low-density amorphous InGaZnO4 (4.75 g/cm³), O atom (neighbours Zn at 1.97 Å (which has 4 O), In at 2.06 Å (4 O), In at 2.10 Å (5 O); 2.63 Å from the defect) at an O vacancy (charge +1; the missing O was bonded to 3 In; nearest metals In at 2.1 Å, In at 2.3 Å, In at 2.5 Å, Ga at 3.2 Å and Zn at 3.6 Å)
functional: DFT-r2SCAN
remark: a learned potential made the glass; it may ionize in a larger cell; this form is never the stable one in HSE06
integrated s spin density within the atom's PAW sphere: 0.011 electrons
l = 1 projected spin population in the atom's PAW augmentation sphere: 0.031 electrons